Relaxed structures from a DFT study of a Si dangling bond (backed by two Si and one O) near the interface of HfO2 on Si(001)

They can include metastable forms and reference structures, such as a clean host or a free molecule. Learned potentials proposed many of the starting structures, and made any amorphous part.

A reaction's end (H4Hf39O90Si104), relaxed in HSE06:
237
Lattice="10.8885 0 0 0 10.8885 0 -0.3885 -0.5417 31.6355" pbc="T T T"
O 1.35 9.37 0.184
O 1.193 4.153 0.307
Si 7.646 8.405 0.403
Si 0.172 10.49 0.407
Si 5.384 10.736 0.453
Si 2.408 3.083 0.564
Si 5.842 4.98 0.74
Si 10.873 5.199 0.66
Si 2.405 8.239 0.716
Si 7.456 3.193 0.776
Si 1.237 1.326 1.694
Si 9.338 9.494 1.709
Si 6.548 1.352 1.878
Si 9.313 4.046 1.948
Si 3.983 4.117 1.941
Si 6.701 6.811 1.906
Si 3.941 9.525 1.897
Si 1.144 6.76 1.979
Si 8.029 -0.005 3.13
Si 2.557 0.033 3.189
Si 10.735 2.618 3.159
Si 5.29 8.141 3.241
Si 10.635 8.166 3.213
Si 5.223 2.675 3.301
Si 2.594 5.457 3.28
Si 8.056 5.492 3.307
Si 1.2 4.031 4.54
Si 1.164 9.537 4.528
Si 6.675 9.531 4.539
Si 3.878 1.333 4.642
Si 9.365 1.321 4.556
Si 6.634 4.082 4.583
Si 3.918 6.822 4.631
Si 9.388 6.822 4.667
Si 5.298 -0.026 5.926
Si 10.708 -0.022 5.932
Si 8.011 2.707 5.912
Si 10.765 5.415 5.934
Si 2.525 8.185 5.926
Si 2.531 2.713 5.964
Si 5.275 5.434 5.959
Si 7.994 8.185 5.956
Si 1.168 1.348 7.295
Si 6.649 1.348 7.291
Si 3.908 4.073 7.319
Si 9.371 4.072 7.272
Si 1.21 6.79 7.31
Si 6.637 6.813 7.296
Si 3.915 9.517 7.279
Si 9.359 9.521 7.322
Si 2.555 -0.006 8.621
Si 10.712 2.718 8.646
Si 8.019 5.45 8.618
Si 5.258 8.152 8.647
Si 7.994 -0.009 8.677
Si 5.288 2.707 8.657
Si 2.563 5.437 8.689
Si 10.717 8.145 8.663
Si 3.899 1.339 9.998
Si 9.364 1.37 10.013
Si 1.178 4.061 10.027
Si 6.665 4.105 9.978
Si 3.941 6.793 10.04
Si 9.357 6.781 10.028
Si 1.215 9.518 9.989
Si 6.605 9.508 10.021
Si -0.133 0.009 11.334
Si 8.022 2.769 11.343
Si 5.232 -0.018 11.374
Si 2.555 2.697 11.371
Si 5.312 5.42 11.382
Si 10.72 5.426 11.397
Si 7.946 8.113 11.369
Si 2.567 8.168 11.361
Si 6.566 1.465 12.618
Si 9.344 9.534 12.601
Si 3.936 4.047 12.712
Si 1.237 6.788 12.711
Si 1.217 1.335 12.763
Si 9.361 4.083 12.79
Si 6.636 6.743 12.818
Si 3.891 9.501 12.78
Si 7.951 0.087 13.822
Si 10.678 8.157 13.943
Si 5.264 2.721 14.129
Si -0.076 2.765 14.121
Si 2.649 5.435 14.074
Si 5.228 8.111 14.141
Si 2.547 -0.021 14.176
Si 7.979 5.359 14.223
Si 9.37 1.286 15.22
Si 6.678 9.626 15.181
Si 9.468 6.767 15.393
Si 1.147 9.394 15.4
Si 3.96 1.313 15.544
Si 1.329 4.111 15.502
Si 6.607 3.974 15.619
Si 3.933 6.728 15.613
Si 8.12 8.348 16.416
H 8.83 1.985 16.548
Si 10.376 10.561 16.542
Si 1.999 7.604 16.633
Si 0.337 5.871 16.702
Si 5.519 0.004 16.774
Si 2.916 2.965 16.876
Si 5.15 5.202 17.058
O 9.196 9.484 17.179
O 6.985 7.671 17.315
O 6.544 1.133 17.422
Si 7.465 2.527 17.436
O 4.031 4.025 17.532
O 10.604 0.411 17.994
H 2.181 8.059 18.028
O 4.956 9.88 17.955
O -0.021 5.414 18.207
O 2.358 2.315 18.27
O 5.728 5.761 18.492
Hf 5.965 7.98 19.017
Hf 9.233 10.218 19.284
Hf 0.998 1.389 19.446
O 7.712 8.977 19.403
O 1.667 10.287 19.534
O 3.898 7.87 19.571
Hf 3.665 9.976 19.707
O 10.569 2.82 19.776
O 8.581 6.132 19.847
O 8.085 0.876 19.879
Hf 10.111 4.834 19.946
O 4.335 1.033 19.968
O 5.974 2.997 19.995
Hf 3.947 3.148 20.218
O 10.101 8.738 20.294
Hf 6.831 4.934 20.43
O 2.484 4.542 20.488
O 5.475 9.689 20.619
O 8.512 3.77 20.681
O 6.517 7.099 20.714
O 10.486 0.366 20.759
Hf 6.252 0.822 20.793
O 4.816 5.035 21.041
O 2.089 1.963 21.055
Hf 3.33 6.593 21.127
Hf 8.373 7.83 21.15
Hf 9.203 1.995 21.373
O 0.335 5.263 21.529
Hf 0.845 9.568 21.47
O 1.51 7.632 21.57
O 2.932 10.053 21.632
O 7.581 9.913 21.893
O 7.301 1.91 22.18
O 4.055 2.863 22.242
Hf 1.651 3.8 22.277
O 4.417 7.64 22.32
O 9.133 6.353 22.415
O -0.225 2.805 22.55
O 6.893 4.942 22.485
O 5.233 0.44 22.652
Hf 3.19 0.854 22.733
O 10.174 8.734 22.837
Hf 5.68 9.089 22.764
O 3.035 5.421 22.926
Hf 0.152 6.758 22.989
Hf 5.018 4.523 23.218
O 7.41 7.96 23.224
O 1.072 -0.256 23.259
O 9.23 0.754 23.388
O 2.035 2.247 23.666
Hf 8.606 9.749 23.706
Hf 7.834 6.003 24.012
Hf 0.208 1.47 24.083
Hf 6.765 1.481 24.094
O 0.862 5.039 24.051
O 1.63 7.722 24.339
O 5.984 3.243 24.4
O 6.668 10.348 24.445
O 3.305 -0.267 24.486
O 5.737 5.985 24.514
O 9.933 6.645 24.833
O 4.969 8.575 24.757
Hf 2.613 5.986 24.939
O 3.669 4.241 25.086
O 8.547 4.417 25.215
Hf 1.661 9.574 25.256
O 0.248 2.851 25.537
O 5.117 1.333 25.591
O 8.868 9.607 25.693
O 0.738 0.399 25.789
O 7.985 1.509 25.758
Hf 10.515 4.795 25.764
O 7.654 7.045 25.832
Hf 4.793 10.266 25.888
Hf 5.68 7.243 26.105
Hf 4.379 2.994 26.405
O 1.412 5.651 26.537
O 3.658 6.818 26.485
Hf 9.419 7.767 26.56
O 0.35 8.71 26.724
O 3.063 9.481 26.776
Hf 7.802 3.281 26.851
O 5.941 4.171 26.906
O 6.227 9.18 27.048
Hf 8.024 -0.14 27.303
O 2.516 2.69 27.349
Hf 0.49 1.82 27.356
O 9.782 3.381 27.353
O 9.901 5.986 27.505
O 4.509 0.308 27.939
O 9.833 0.486 27.858
O 7.118 1.691 28.02
Hf 2.331 6.645 28.109
O 6.116 6.722 28.123
O 8.912 8.896 28.204
O 1.442 0.209 28.547
O 7.83 4.318 28.738
O 3.677 5.274 28.685
Hf -0.062 9.716 28.689
O 4.741 2.936 28.777
Hf 3.129 9.917 28.783
Hf 5.855 4.872 28.892
Hf 10.092 4.619 29.02
O 1.654 8.446 28.98
O 0.534 2.969 29.086
O 6.953 -0.454 29.174
Hf 2.506 3.609 29.167
O 1.206 5.352 29.177
Hf 6.375 8.476 29.179
Hf 5.651 1.15 29.274
O 4.401 8.467 29.271
O 7.49 7.382 30.514
O 10.231 10.234 30.522
O 4.478 0.004 30.676
O 2.767 2.439 30.764
O 5.384 4.845 30.813
H 7.282 2.307 30.935
O 9.788 5.108 30.916
H 2.669 7.019 31.198
O 6.108 9.045 31.619

A reaction's end (H4Hf39O90Si104), relaxed in r2SCAN:
237
Lattice="10.8885 0 0 0 10.8885 0 -0.3885 -0.5417 31.6355" pbc="T T T"
O 1.342 9.361 0.155
O 1.2 4.159 0.268
Si 7.647 8.39 0.381
Si 0.166 10.484 0.396
Si 5.371 10.72 0.426
Si 2.409 3.079 0.541
Si 10.872 5.196 0.644
Si 7.454 3.185 0.731
Si 5.836 4.979 0.718
Si 2.402 8.227 0.684
Si 1.239 1.321 1.674
Si 9.333 9.485 1.693
Si 6.544 1.345 1.841
Si 9.31 4.034 1.923
Si 3.981 4.113 1.923
Si 6.702 6.802 1.891
Si 3.937 9.51 1.875
Si 1.144 6.756 1.961
Si 8.022 -0.009 3.109
Si 10.734 2.612 3.143
Si 2.558 0.025 3.171
Si 5.291 8.134 3.226
Si 10.636 8.161 3.199
Si 5.225 2.668 3.28
Si 2.593 5.453 3.267
Si 8.058 5.481 3.292
Si 9.363 1.314 4.541
Si 1.199 4.027 4.529
Si 1.165 9.533 4.518
Si 6.673 9.527 4.527
Si 3.881 1.326 4.625
Si 6.634 4.074 4.572
Si 3.918 6.816 4.62
Si 9.39 6.815 4.653
Si 5.298 -0.029 5.919
Si 10.708 -0.026 5.923
Si 8.013 2.702 5.904
Si 10.766 5.411 5.928
Si 2.527 8.181 5.92
Si 7.996 8.18 5.945
Si 2.534 2.707 5.952
Si 5.277 5.429 5.951
Si 1.17 1.345 7.289
Si 6.65 1.344 7.288
Si 3.909 4.068 7.314
Si 9.373 4.067 7.269
Si 1.211 6.787 7.307
Si 6.639 6.81 7.291
Si 3.916 9.514 7.276
Si 9.36 9.517 7.316
Si 2.557 -0.007 8.622
Si 10.716 2.716 8.646
Si 8.021 5.447 8.619
Si 5.262 8.15 8.647
Si 7.997 -0.013 8.677
Si 5.29 2.705 8.658
Si 2.566 5.434 8.688
Si 10.72 8.144 8.664
Si 3.9 1.339 10.004
Si 9.367 1.368 10.016
Si 1.182 4.06 10.033
Si 6.667 4.103 9.983
Si 3.944 6.791 10.043
Si 9.36 6.779 10.031
Si 1.218 9.517 9.993
Si 6.609 9.505 10.025
Si -0.128 0.01 11.343
Si 5.236 -0.018 11.382
Si 2.559 2.699 11.383
Si 8.025 2.767 11.351
Si 5.316 5.419 11.392
Si 10.724 5.426 11.405
Si 7.95 8.111 11.378
Si 2.571 8.167 11.369
Si 6.571 1.462 12.632
Si 9.35 9.533 12.612
Si 3.942 4.049 12.729
Si 1.243 6.787 12.724
Si 1.219 1.337 12.778
Si 9.365 4.083 12.801
Si 6.639 6.743 12.832
Si 3.896 9.501 12.79
Si 7.962 0.089 13.838
Si 10.685 8.158 13.96
Si 5.273 2.721 14.149
Si -0.076 2.767 14.143
Si 2.657 5.438 14.095
Si 2.554 -0.019 14.19
Si 7.986 5.358 14.239
Si 5.234 8.115 14.159
Si 9.363 1.298 15.247
Si 6.688 9.63 15.197
Si 9.475 6.765 15.412
Si 1.153 9.402 15.418
Si 1.334 4.112 15.525
Si 3.965 1.312 15.568
Si 6.616 3.974 15.643
Si 3.94 6.737 15.642
Si 8.126 8.345 16.432
H 8.841 1.975 16.631
Si 10.38 10.571 16.553
Si 0.348 5.878 16.726
Si 2.005 7.618 16.665
Si 5.529 0.003 16.796
Si 2.921 2.966 16.901
Si 5.158 5.204 17.079
O 9.203 9.485 17.193
O 6.99 7.654 17.326
O 6.55 1.128 17.465
Si 7.477 2.524 17.462
O 4.039 4.026 17.567
O 10.606 0.423 18.007
O 4.964 9.863 17.965
H 2.168 8.079 18.061
O 0 5.421 18.235
O 2.372 2.321 18.304
O 5.741 5.759 18.516
Hf 5.965 7.981 19.024
Hf 9.236 10.221 19.292
O 7.708 8.988 19.401
Hf 0.995 1.39 19.461
O 1.662 10.281 19.542
O 3.897 7.859 19.576
Hf 3.66 9.969 19.707
O 10.569 2.824 19.782
O 8.579 6.141 19.837
O 8.089 0.888 19.875
O 4.335 1.025 19.956
O 5.978 2.998 19.973
Hf 10.111 4.841 19.963
Hf 3.946 3.143 20.201
O 10.107 8.732 20.292
Hf 6.829 4.938 20.419
O 2.479 4.532 20.484
O 5.472 9.681 20.624
O 8.507 3.775 20.691
O 6.516 7.11 20.73
O 10.483 0.366 20.778
Hf 6.253 0.817 20.785
O 4.815 5.033 21.035
O 2.086 1.949 21.072
Hf 3.327 6.587 21.127
Hf 8.378 7.834 21.153
Hf 9.199 1.998 21.383
O 0.343 5.265 21.538
Hf 0.849 9.568 21.478
O 1.514 7.631 21.572
O 2.94 10.047 21.641
O 7.587 9.923 21.886
O 7.29 1.921 22.169
O 4.066 2.855 22.235
Hf 1.656 3.795 22.281
O 4.415 7.632 22.326
O 9.135 6.346 22.408
O 6.894 4.947 22.478
O -0.225 2.811 22.557
O 5.238 0.436 22.651
Hf 3.198 0.854 22.738
O 10.171 8.732 22.838
Hf 5.679 9.086 22.761
O 3.035 5.41 22.928
Hf 0.157 6.757 22.993
Hf 5.024 4.516 23.214
O 7.411 7.963 23.226
O 1.064 -0.259 23.265
O 9.214 0.767 23.391
O 2.04 2.247 23.679
Hf 8.609 9.752 23.708
Hf 7.832 6.004 24.006
Hf 0.207 1.47 24.089
Hf 6.78 1.481 24.087
O 0.861 5.034 24.053
O 1.637 7.721 24.339
O 6.017 3.252 24.394
O 3.3 -0.262 24.491
O 5.725 5.988 24.508
O 6.669 10.348 24.453
O 9.935 6.653 24.832
O 4.959 8.581 24.751
Hf 2.62 5.981 24.942
O 3.669 4.228 25.092
O 8.546 4.421 25.203
Hf 1.659 9.57 25.264
O 0.251 2.855 25.538
O 5.117 1.343 25.576
O 8.876 9.617 25.694
O 0.73 0.395 25.798
O 7.998 1.512 25.755
Hf 10.514 4.799 25.762
O 7.65 7.049 25.828
Hf 4.791 10.275 25.888
Hf 5.674 7.249 26.097
Hf 4.372 2.986 26.42
O 1.41 5.651 26.539
O 3.659 6.823 26.485
Hf 9.411 7.769 26.563
O 0.355 8.698 26.732
Hf 7.791 3.288 26.832
O 3.061 9.48 26.784
O 5.931 4.187 26.892
O 6.231 9.195 27.045
Hf 8.011 -0.134 27.298
O 9.768 3.378 27.349
Hf 0.476 1.823 27.361
O 2.501 2.693 27.35
O 9.89 5.989 27.502
O 4.496 0.33 27.93
O 9.819 0.491 27.862
O 7.093 1.701 28.003
Hf 2.325 6.664 28.111
O 6.12 6.732 28.111
O 8.896 8.895 28.208
O 1.434 0.218 28.55
O 7.823 4.324 28.734
O 3.669 5.29 28.683
Hf -0.069 9.718 28.689
O 4.732 2.953 28.767
Hf 3.128 9.928 28.799
Hf 5.854 4.888 28.878
Hf 10.077 4.623 29.015
O 1.647 8.46 28.998
O 0.521 2.974 29.093
O 6.943 -0.439 29.18
Hf 2.495 3.624 29.162
O 1.191 5.368 29.176
Hf 6.377 8.482 29.174
Hf 5.638 1.166 29.272
O 4.397 8.458 29.252
O 7.5 7.365 30.491
O 10.21 10.238 30.514
O 4.441 -0.018 30.649
O 2.778 2.43 30.741
O 5.37 4.87 30.797
H 7.274 2.303 30.887
O 9.769 5.12 30.911
H 2.665 7.005 31.165
O 6.101 9.03 31.58

A reaction's end (H4Hf39O90Si104), relaxed in r2SCAN:
237
Lattice="10.8885 0 0 0 10.8885 0 -0.3885 -0.5417 31.6355" pbc="T T T"
O 1.338 9.358 0.154
O 1.198 4.156 0.269
Si 7.644 8.386 0.381
Si 0.164 10.484 0.396
Si 5.366 10.713 0.424
Si 2.409 3.078 0.542
Si 10.873 5.194 0.645
Si 7.451 3.183 0.73
Si 5.834 4.978 0.717
Si 2.398 8.226 0.683
Si 1.236 1.32 1.674
Si 9.33 9.484 1.69
Si 6.539 1.343 1.836
Si 9.308 4.033 1.92
Si 3.979 4.114 1.923
Si 6.698 6.801 1.891
Si 3.932 9.508 1.875
Si 1.142 6.755 1.962
Si 8.018 -0.01 3.105
Si 10.73 2.612 3.142
Si 2.555 0.025 3.171
Si 5.287 8.133 3.225
Si 10.633 8.161 3.197
Si 5.223 2.667 3.277
Si 2.59 5.453 3.267
Si 8.056 5.481 3.289
Si 9.357 1.314 4.538
Si 1.194 4.027 4.527
Si 1.16 9.534 4.515
Si 6.669 9.527 4.524
Si 3.878 1.327 4.623
Si 6.631 4.075 4.567
Si 3.914 6.817 4.62
Si 9.386 6.816 4.65
Si 5.295 -0.028 5.916
Si 10.703 -0.025 5.92
Si 2.529 2.708 5.95
Si 8.008 2.704 5.901
Si 5.273 5.429 5.947
Si 10.762 5.413 5.925
Si 2.522 8.183 5.917
Si 7.992 8.182 5.941
Si 1.166 1.345 7.287
Si 6.642 1.351 7.283
Si 3.904 4.07 7.31
Si 9.371 4.066 7.265
Si 1.204 6.791 7.304
Si 6.636 6.81 7.285
Si 3.911 9.517 7.272
Si 9.354 9.52 7.313
Si 2.553 -0.006 8.621
Si 10.716 2.718 8.645
Si 8.016 5.445 8.611
Si 5.257 8.152 8.639
Si 7.994 0 8.667
Si 5.276 2.705 8.658
Si 2.56 5.437 8.682
Si 10.714 8.147 8.662
Si 3.882 1.345 10.012
Si 9.367 1.372 10.015
Si 1.183 4.064 10.032
Si 6.659 4.103 9.975
Si 3.935 6.795 10.036
Si 9.353 6.775 10.021
Si 1.212 9.523 9.991
Si 6.599 9.522 10.005
Si -0.127 0.018 11.346
Si 8.019 2.772 11.344
Si 7.948 8.133 11.342
Si 5.228 -0.013 11.376
Si 2.538 2.699 11.405
Si 5.305 5.417 11.378
Si 10.722 5.426 11.4
Si 2.564 8.171 11.364
Si 6.597 1.434 12.624
Si 9.35 9.525 12.591
Si 3.946 4.048 12.738
Si 1.243 6.784 12.719
Si 1.181 1.357 12.815
Si 9.371 4.074 12.794
Si 6.615 6.787 12.778
Si 3.879 9.514 12.785
Si 8.005 0.082 13.835
Si 10.696 8.172 13.945
Si 5.285 2.688 14.139
Si 2.64 5.427 14.1
Si 8.015 5.451 14.148
Si 5.214 8.122 14.142
Si 2.548 -0.001 14.196
Si -0.164 2.729 14.211
Si 6.681 9.627 15.156
Si 9.153 1.39 15.384
Si 9.478 6.799 15.406
Si 1.103 9.46 15.419
Si 1.301 4.105 15.522
Si 6.517 4.205 15.482
Si 3.974 1.316 15.59
Si 3.88 6.783 15.631
Si 8.11 8.362 16.423
Si 10.305 -0.247 16.534
H 7.294 3.53 16.713
Si 0.336 5.885 16.724
Si 1.95 7.668 16.662
Si 5.548 -0.024 16.785
Si 2.908 2.979 16.896
Si 5.093 5.274 17.079
O 9.177 9.5 17.194
O 6.984 7.654 17.317
Si 7.899 2.128 17.413
O 6.603 1.07 17.453
O 4.032 4.046 17.538
O 10.608 0.413 18.021
O 4.976 9.845 17.959
H 2.159 8.092 18.064
O -0.012 5.423 18.233
O 2.377 2.335 18.309
O 5.726 5.768 18.509
Hf 5.975 7.98 19.026
Hf 9.259 10.186 19.304
O 7.729 8.958 19.404
Hf 1.007 1.379 19.458
O 1.673 10.273 19.547
O 3.905 7.857 19.579
Hf 3.672 9.964 19.706
O 10.585 2.815 19.791
O 8.575 6.12 19.844
O 8.099 0.863 19.866
O 4.33 1.026 19.941
O 5.978 2.981 20.019
Hf 10.116 4.831 19.964
Hf 3.944 3.138 20.209
O 10.125 8.705 20.311
Hf 6.834 4.925 20.432
O 2.485 4.533 20.488
O 5.492 9.692 20.615
O 8.512 3.752 20.673
O 6.517 7.101 20.735
O 10.496 0.351 20.783
Hf 6.251 0.85 20.771
O 4.821 5.03 21.041
O 2.092 1.944 21.074
Hf 3.341 6.588 21.133
Hf 8.377 7.821 21.166
Hf 9.219 1.984 21.384
O 0.346 5.258 21.541
Hf 0.867 9.56 21.486
O 1.529 7.623 21.581
O 2.957 10.041 21.642
O 7.622 9.889 21.883
O 7.314 1.908 22.171
O 4.059 2.855 22.241
Hf 1.664 3.792 22.285
O 4.428 7.638 22.328
O 9.145 6.338 22.416
O 6.906 4.935 22.482
O 5.249 0.443 22.64
O -0.22 2.806 22.562
Hf 3.204 0.849 22.743
Hf 5.697 9.09 22.754
O 3.044 5.409 22.933
O 10.197 8.726 22.86
Hf 0.168 6.75 22.998
Hf 5.029 4.51 23.218
O 7.419 7.949 23.236
O 1.084 -0.259 23.266
O 9.229 0.754 23.397
O 2.047 2.244 23.684
Hf 8.626 9.741 23.712
Hf 7.844 5.994 24.014
Hf 0.217 1.464 24.094
Hf 6.796 1.474 24.088
O 0.871 5.027 24.058
O 1.65 7.715 24.346
O 6.02 3.24 24.388
O 6.68 10.341 24.437
O 3.312 -0.265 24.493
O 5.736 5.979 24.511
O 9.945 6.645 24.838
O 4.973 8.577 24.752
Hf 2.63 5.975 24.948
O 3.68 4.221 25.094
O 8.557 4.41 25.209
Hf 1.669 9.563 25.268
O 0.261 2.849 25.544
O 5.136 1.333 25.583
O 8.876 9.607 25.702
O 0.739 0.388 25.8
O 8.007 1.503 25.76
Hf 10.526 4.793 25.768
O 7.661 7.037 25.835
Hf 4.798 10.267 25.891
Hf 5.684 7.244 26.095
Hf 4.384 2.978 26.42
O 1.422 5.646 26.545
O 3.67 6.819 26.487
Hf 9.421 7.763 26.569
O 0.362 8.695 26.732
Hf 7.804 3.279 26.841
O 3.068 9.477 26.786
O 5.944 4.175 26.893
O 6.241 9.19 27.047
Hf 8.021 -0.144 27.306
Hf 0.488 1.817 27.366
O 2.514 2.685 27.351
O 9.781 3.372 27.356
O 9.902 5.983 27.508
O 4.505 0.322 27.933
O 9.83 0.486 27.864
O 7.105 1.692 28.011
Hf 2.341 6.661 28.116
O 6.129 6.724 28.11
O 8.908 8.889 28.214
O 1.444 0.213 28.554
O 7.834 4.317 28.738
O 3.682 5.282 28.68
Hf -0.06 9.713 28.694
O 4.742 2.945 28.771
Hf 3.135 9.924 28.805
Hf 5.865 4.881 28.879
Hf 10.093 4.619 29.02
O 1.653 8.456 29.001
O 0.535 2.97 29.096
O 6.948 -0.451 29.187
Hf 2.509 3.618 29.162
O 1.206 5.364 29.181
O 4.394 8.439 29.244
Hf 6.376 8.473 29.175
Hf 5.647 1.158 29.276
O 7.498 7.358 30.492
O 10.212 10.242 30.514
O 4.435 -0.033 30.642
O 2.785 2.428 30.746
O 5.372 4.869 30.796
H 7.273 2.303 30.885
O 9.774 5.122 30.911
H 2.664 7.003 31.167
O 6.095 9.022 31.579

A reaction's end (H4Hf39O90Si104), relaxed in r2SCAN:
237
Lattice="10.8885 0 0 0 10.8885 0 -0.3885 -0.5417 31.6355" pbc="T T T"
O 1.336 9.384 0.138
O 1.197 4.189 0.26
Si 7.645 8.409 0.39
Si 0.156 10.504 0.389
Si 5.367 10.733 0.41
Si 2.395 3.1 0.558
Si 10.861 5.219 0.633
Si 7.444 3.206 0.732
Si 5.832 5.003 0.705
Si 2.391 8.253 0.685
Si 1.219 1.346 1.679
Si 9.324 9.516 1.698
Si 6.526 1.369 1.837
Si 9.299 4.065 1.922
Si 3.971 4.15 1.921
Si 6.685 6.828 1.891
Si 3.925 9.541 1.871
Si 1.125 6.785 1.958
Si 8.008 0.023 3.114
Si 2.547 0.057 3.174
Si 10.719 2.645 3.15
Si 5.278 8.168 3.228
Si 10.625 8.193 3.205
Si 5.212 2.702 3.28
Si 2.578 5.488 3.268
Si 8.044 5.512 3.295
Si 9.345 1.352 4.549
Si 1.184 4.064 4.536
Si 1.151 9.569 4.525
Si 6.658 9.562 4.536
Si 3.865 1.366 4.63
Si 6.618 4.11 4.578
Si 3.9 6.855 4.625
Si 9.372 6.851 4.659
Si 5.282 0.013 5.929
Si 10.694 0.015 5.931
Si 7.996 2.742 5.915
Si 10.75 5.451 5.938
Si 2.512 8.222 5.93
Si 2.519 2.747 5.963
Si 5.259 5.47 5.959
Si 7.981 8.219 5.957
Si 1.151 1.388 7.303
Si 6.632 1.39 7.302
Si 3.89 4.114 7.327
Si 9.352 4.111 7.281
Si 1.193 6.832 7.32
Si 6.62 6.852 7.305
Si 3.897 9.559 7.289
Si 9.344 9.562 7.329
Si 2.54 0.039 8.641
Si 8.001 5.491 8.638
Si 7.982 0.035 8.692
Si 5.274 2.757 8.675
Si 10.695 2.762 8.659
Si 2.546 5.483 8.706
Si 5.246 8.2 8.662
Si 10.703 8.191 8.681
Si 3.882 1.395 10.019
Si 9.347 1.42 10.037
Si 1.152 4.113 10.048
Si 6.647 4.154 10.014
Si 9.336 6.832 10.047
Si 1.198 9.566 10.017
Si 6.59 9.56 10.044
Si 3.929 6.841 10.061
Si 5.229 0.053 11.401
Si 10.738 0.062 11.368
Si 2.537 2.759 11.394
Si 8.005 2.815 11.383
Si 5.298 5.48 11.425
Si 10.689 5.476 11.426
Si 2.561 8.219 11.391
Si 7.926 8.162 11.4
Si 9.313 9.59 12.635
Si 6.558 1.518 12.685
Si 3.925 4.095 12.748
Si 1.223 6.832 12.733
Si 1.198 1.405 12.791
Si 9.328 4.144 12.839
Si 3.892 9.57 12.8
Si 6.626 6.8 12.879
Si 7.957 0.149 13.898
Si 10.666 8.211 13.956
Si 2.633 5.484 14.113
Si 2.554 0.058 14.191
Si -0.113 2.811 14.156
Si 5.272 2.812 14.198
Si 5.228 8.206 14.191
Si 7.927 5.385 14.312
Si 9.297 1.421 15.32
Si 6.667 9.718 15.288
Si 9.456 6.817 15.409
Si 1.139 9.481 15.388
Si 1.293 4.153 15.541
Si 3.963 1.385 15.588
Si 3.888 6.84 15.632
Si 6.552 4.035 15.77
Si 10.4 -0.203 16.507
H 8.639 2.103 16.519
Si 8.164 8.421 16.453
Si 0.336 5.946 16.722
Si 1.959 7.709 16.654
Si 5.481 0.088 16.904
Si 2.905 3.034 16.915
Si 5.076 5.333 17.062
O 9.258 9.563 17.179
O 7.183 7.756 17.523
O 3.933 4.182 17.563
O 6.36 1.185 17.757
O 10.658 0.512 17.983
Si 7.108 2.713 18.005
O 4.85 9.868 18.001
H 2.115 8.166 18.052
O 0.038 5.484 18.253
O 2.489 2.317 18.359
O 5.671 5.951 18.483
Hf 5.907 8.077 19.017
Hf 9.242 10.313 19.206
O 6.04 3.286 19.285
O 7.407 9.558 19.357
Hf 1.015 1.41 19.454
O 1.63 10.283 19.536
O 3.811 7.843 19.587
Hf 3.598 9.959 19.736
O 8.217 1.048 19.813
O 10.626 2.867 19.827
O 8.64 6.218 19.824
Hf 10.143 4.858 19.94
O 4.524 0.962 20.076
Hf 4.034 3.108 20.125
O 10.011 8.766 20.188
Hf 6.87 5.085 20.314
O 2.539 4.445 20.446
Hf 6.471 0.321 20.698
O 8.488 3.836 20.67
O 6.599 7.215 20.688
O 5.321 9.467 20.731
O 10.498 0.389 20.787
O 4.876 4.959 20.936
O 2.183 1.915 21.038
Hf 3.284 6.507 21.072
Hf 8.495 7.797 21.221
Hf 9.168 2.051 21.366
O 0.418 5.243 21.504
O 1.501 7.621 21.541
Hf 0.784 9.558 21.471
O 2.84 10.074 21.672
O 7.597 9.836 21.877
O 7.212 1.804 21.982
O 4.222 2.803 22.166
Hf 1.677 3.72 22.237
O 4.421 7.445 22.326
O 6.9 5.055 22.389
O 9.176 6.266 22.394
O -0.202 2.78 22.566
O 5.328 0.253 22.663
Hf 3.36 0.853 22.668
O 10.078 8.628 22.708
Hf 5.672 8.899 22.795
O 3.055 5.296 22.887
Hf 0.207 6.699 22.995
Hf 5.098 4.486 23.157
O 7.459 7.915 23.261
O 9.121 0.793 23.384
O 0.862 10.439 23.36
O 2.076 2.138 23.609
Hf 8.624 9.732 23.745
Hf 6.812 1.421 23.964
O 0.89 4.972 24.032
Hf 7.858 5.953 24.016
Hf 0.228 1.409 24.067
O 6.223 3.25 24.231
O 1.666 7.641 24.318
O 3.286 -0.301 24.43
O 5.753 5.946 24.515
O 6.736 10.289 24.495
O 4.95 8.541 24.729
O 9.961 6.613 24.812
Hf 2.668 5.891 24.918
O 3.735 4.135 25.078
O 8.585 4.382 25.178
Hf 1.661 9.524 25.233
O 5.102 1.364 25.445
O 0.282 2.8 25.51
O 7.978 1.453 25.736
Hf 10.545 4.741 25.745
O 8.967 9.575 25.681
O 0.775 0.368 25.807
O 7.674 7.011 25.832
Hf 4.806 10.279 25.821
Hf 5.693 7.222 26.104
Hf 4.336 2.899 26.466
O 1.447 5.579 26.508
O 3.677 6.775 26.458
Hf 9.449 7.714 26.565
O 0.395 8.63 26.723
O 3.101 9.461 26.743
Hf 7.791 3.23 26.776
O 5.923 4.098 26.861
O 6.233 9.166 27.008
Hf 8.016 -0.166 27.267
O 9.773 3.324 27.315
Hf 0.473 1.78 27.354
O 2.479 2.661 27.373
O 9.921 5.933 27.477
O 9.827 0.44 27.843
O 4.512 0.357 27.855
O 7.121 1.669 27.996
Hf 2.323 6.623 28.082
O 6.125 6.692 28.099
O 8.912 8.845 28.191
O 1.443 0.183 28.544
O 7.831 4.292 28.693
O 3.663 5.254 28.666
Hf -0.056 9.683 28.697
Hf 3.15 9.904 28.742
O 4.734 2.92 28.777
Hf 5.856 4.838 28.854
Hf 10.052 4.573 29.001
O 1.679 8.435 28.974
O 6.952 -0.475 29.143
O 0.497 2.94 29.097
Hf 2.463 3.608 29.181
O 1.181 5.341 29.152
O 4.424 8.457 29.229
Hf 6.4 8.45 29.165
Hf 5.655 1.137 29.251
O 7.514 7.373 30.503
O 10.202 10.239 30.498
O 4.456 -0.019 30.612
O 2.764 2.431 30.757
O 5.396 4.876 30.772
H 7.26 2.32 30.884
O 9.764 5.115 30.884
H 2.659 7.024 31.171
O 6.099 9.043 31.569
